Computed values

* uncovered (111) face of iridium, C atom (in a molecule with no bond to the surface; bonded to 3 H and Si; one of 6 alike) of intact adsorbed SiMe3(NHSiMe3), coverage 0.98 per nm²: RPBE ΔSCF on r2SCAN+rVV10 geometries (remark: not checked against measurements; at best metastable, as a reacted form is lower; the hole is probably overscreened in this small cell) core-level C 1s binding-energy shift (relative to C bonded to 3 H and Si in gaseous SiMe3(NHSiMe3), after adding the adsorbate-free surface's work function) -0.24 eV
* uncovered (111) face of aluminum, C atom (in C2H6N; bonded to 3 H and N; one of 2 alike) of reacted Sn(NMe2)4 (split into C6H18N3Sn (on Al) and C2H6N (on Al)), coverage 0.91 per nm²: RPBE ΔSCF on r2SCAN+rVV10 geometries (remark: not checked against measurements; other products may be lower) Fermi-referenced carbon 1s binding energy plus the adsorbate-free surface's work function, minus the 1s binding energy of carbon bonded to 3 H and N in gaseous Sn(NMe2)4 -1.49 eV
* zinc-blende ZnS(110), with one H2S for each top Zn, a third of them split into SH and H, C atom (in C2H6Al; bonded to 3 H and Al; one of 2 alike) of the adsorbed product of the step S-H* + AlMe3 → S-AlMe2* + CH4, coverage 0.82 per nm²: r2SCAN ΔSCF on r2SCAN+rVV10 geometries (remark: not checked against measurements; the surface is metastable, as it has a lower form; the product may have lower forms) C 1s core-level shift (CLS) referenced to C coordinated by 3 H and Al in the free AlMe3 molecule -1.38 eV, C 1s core-electron binding-energy shift excluding final-state relaxation, relative to C coordinated by 3 H and Al in gas-phase AlMe₃ -0.17 eV, screening contribution to the C 1s CLS relative to gas-phase trimethylaluminum (C bonded to 3 H and Al) -1.21 eV
* bare Mo(110), C atom (bonded to 3 C and Ru; one of 2 alike) of intact adsorbed (2,4-dimethylpentadienyl)(ethylcyclopentadienyl)ruthenium, coverage 0.89 per nm²: r2SCAN ΔSCF on r2SCAN+rVV10 geometries (remark: not checked against measurements; partly dissociated, with a bond stretched by over 18%) core-level C 1s binding-energy shift (relative to C bonded to 3 C and Ru in gaseous Ru(EtCp)(dmpd), a mean over 2 such atoms, after adding the adsorbate-free surface's work function) -0.66 eV, initial-state part of the C 1s shift (relative to C bonded to 3 C and Ru in gaseous Ru(EtCp)(dmpd), a mean over 2 such atoms, after adding the adsorbate-free surface's work function) 1.52 eV, final-state (screening) part of the C 1s shift (relative to C bonded to 3 C and Ru in gaseous Ru(EtCp)(dmpd), a mean over 2 such atoms, after adding the adsorbate-free surface's work function) -2.18 eV
* 4H-carborundum, P_C–Si_C, 4H polytype, charge +1, on the C site with 4 Si at 1.88 to 1.90 Å and the C site with 4 Si at 1.89 Å, atom: C with 4 Si at 1.87 to 1.91 Å, 3.1 Å from the defect: PBEsol ΔSCF on r2SCAN geometries (remark: such values missed their lab check) C 1s BE shift referenced to the same crystallographic site in the pristine host 0.46 eV, C 1s binding energy minus its site-averaged value in the defect-free lattice 0.49 eV
* hydroxylated (-111) surface of monoclinic ZrO2 with 4.5 bridging OH groups per nm², C atom (bonded to H, N and 2 C; C-N 1.48 Å, C-C 1.53 to 1.54 Å) of intact adsorbed SiH3(NiPr2), coverage 0.75 per nm²: r2SCAN ΔSCF on r2SCAN+rVV10 geometries (remark: not checked against measurements; a bond of the surface opens) core-level C 1s binding-energy shift (relative to C bonded to H, N and 2 C in gaseous SiH3(NiPr2)) -1.42 eV, initial-state part of the C 1s shift (relative to C bonded to H, N and 2 C in gaseous SiH3(NiPr2)) -0.41 eV, final-state (screening) part of the C 1s shift (relative to C bonded to H, N and 2 C in gaseous SiH3(NiPr2)) -1.01 eV
* (0001)-oriented α-Al2O3 with its surface hydroxylated to 15.3 bridging OH per nm², C atom (in a molecule with no bond to the surface; bonded to H, 2 C and Hf; one of 8 alike) of intact adsorbed Hf(MeCp)2Me(OMe), coverage 0.73 per nm²: HSE06 ΔSCF on r2SCAN+rVV10 geometries (remark: not checked against measurements) core-level C 1s binding-energy shift (relative to C bonded to H, 2 C and Hf in gaseous Hf(MeCp)2Me(OMe), a mean over 8 such atoms) -0.78 eV
* fluorinated (-111) facet of m-HfO2 (θ_F = 18.3 nm⁻²), C atom (bonded to 3 H and C; C-C 1.52 Å) of intact adsorbed AlEt3, coverage 0.76 per nm²: PBEsol ΔSCF on r2SCAN+rVV10 geometries (remark: not checked against measurements; the surface is metastable, as it has a lower form; partly dissociated, with a bond stretched by over 18%; a bond of the surface opens) E_B(C 1s) − E_B(C 1s of C bonded to 3 H and C in gaseous AlEt3) 0.23 eV
* bare Ta(110), C atom (in C3H9Si; bonded to 3 H and Si) of reacted SiMe3Cl (split into C3H9Si (on Ta) and Cl (on Ta)), coverage 0.81 per nm²: PBEsol ΔSCF on r2SCAN+rVV10 geometries (remark: not checked against measurements; other products may be lower) vacuum-referenced C 1s binding-energy shift (work function of the adsorbate-free surface added) vs. C bonded to 3 H and Si in gas-phase trimethylsilyl chloride -1.44 eV
* uncovered (0001) face of ruthenium, C atom (bonded to O and 3 C) of intact adsorbed tBuOH, coverage 0.99 per nm²: RPBE ΔSCF on r2SCAN+rVV10 geometries (remark: not checked against measurements) core-level C 1s binding-energy shift (relative to C bonded to O and 3 C in gaseous tBuOH, after adding the adsorbate-free surface's work function) -0.48 eV
* hydroxylated anatase TiO2 (001) facet with 4.7 singly coordinated OH groups per nm², C atom (bonded to 2 O and C) of intact adsorbed EtCOOH, coverage 0.78 per nm²: r2SCAN ΔSCF on r2SCAN+rVV10 geometries (remark: not checked against measurements; the real surface's full reconstruction is left out; less sure, as electrons probably drifted into a level that the hole pulls down) C 1s chemical shift relative to C bonded to 2 O and C in gas-phase EtCOOH -0.30 eV, final-state (screening) part of the C 1s shift (relative to C bonded to 2 O and C in gaseous EtCOOH) -1.76 eV
* α-cristobalite SiO2(101) slab with 4.9 Si-bound CH3 per nm² of surface, C atom (in C5H8O2; bonded to 3 H and C; one of 2 alike) of reacted acetylacetone (enol) (turned into C6H11O2 (with CH3 from the slab, on Si)), coverage 0.61 per nm²: r2SCAN ΔSCF on r2SCAN+rVV10 geometries (remark: not checked against measurements; other products may be lower) ΔBE(C 1s) relative to the C bonded to 3 H and C in gaseous acacH, average of 2 such atoms -1.57 eV, initial-state part of the C 1s shift (relative to C bonded to 3 H and C in gaseous Hacac, a mean over 2 such atoms) -0.62 eV, final-state (screening) part of the C 1s shift (relative to C bonded to 3 H and C in gaseous Hacac, a mean over 2 such atoms) -0.95 eV
* clean AlN(10-10), C atom (in C6H18HfN3; bonded to 3 H and N; C-N 1.46 Å) of the adsorbed product of the step Hf(NMe2)4 → Hf(NMe2)3* + NMe2*, coverage 1.08 per nm²: r2SCAN ΔSCF on r2SCAN+rVV10 geometries (remark: not checked against measurements; the product may have lower forms) carbon 1s core-electron binding-energy shift relative to C bonded to 3 H and N in gaseous Hf(NMe2)4, averaged over 8 such atoms -0.58 eV, initial-state component of the C 1s core-level shift (CLS) with respect to C bonded to 3 H and N in the free Hf(NMe2)4 molecule, averaged over the 8 such atoms 0.61 eV, C 1s CLS final-state contribution (ref. C bonded to 3 H and N, gaseous Hf(NMe2)4, mean over 8 such atoms) -1.19 eV
* fluorinated bixbyite In2O3(111), with 3.4 bridging F per nm², C atom (in C5HF6O2; bonded to O and 2 C; one of 2 alike) of reacted hexafluoroacetylacetone (enol) (split into C5HF6O2 (on In) and H (on O)), coverage 0.56 per nm²: HSE06 ΔSCF on r2SCAN+rVV10 geometries (remark: not checked against measurements; other products may be lower; less sure, as electrons probably drifted into a level that the hole pulls down) core-level C 1s binding-energy shift (relative to C bonded to O and 2 C in gaseous Hhfac, a mean over 2 such atoms) -1.29 eV
* bare Si0.5Ge0.5(100), with buckled dimers (p(2×2)), C atom (bonded to H and 2 C, and to Ge of the surface) of intact adsorbed RuCp2, coverage 0.82 per nm²: PBEsol ΔSCF on r2SCAN+rVV10 geometries (remark: not checked against measurements; one random arrangement of the alloy; partly dissociated, with a bond stretched by over 18%) core-level C 1s binding-energy shift (relative to C bonded to H, 2 C and Ru in gaseous RuCp2) -0.91 eV
* clean RuAl(110), C atom (in C4H9S; bonded to 2 H and 2 C; one of 2 alike) of reacted BuSH (split into C4H9S (on Ru) and H (on Ru)), coverage 1.00 per nm²: RPBE ΔSCF on r2SCAN+rVV10 geometries (remark: not checked against measurements; other products may be lower) core-level C 1s binding-energy shift (relative to C bonded to 2 H and 2 C in gaseous BuSH, the lower in binding energy of 2 such, after adding the adsorbate-free surface's work function) -1.32 eV